At the r2SCAN with HSE06 band edges level, Cl on O's site in CdZnO2 in Pna21 (site 4a at 0.1 0.14 0.41) shows a transition level ε(+/0) measured from the VBM of 1.58 eV and a transition level ε(+/0) measured down from the CBM of 0.02 eV.